{"formula": "InGaZnO4 in the amorphous phase", "case": "Zn atom (bonded to 4 O; 3.13 Å from the defect) at an O vacancy (charge +2; the missing O was bonded to 2 In and 1 Zn; nearest metals Zn at 2.0 Å, In at 2.1 Å, In at 2.3 Å, Zn at 2.7 Å and Zn at 3.1 Å)", "xc": "LAK on r2SCAN geometries", "remark": "such values missed their lab check; a learned potential made the glass", "nuclear quadrupole coupling constant C_Q of ⁶⁷Zn [MHz]": -35.8}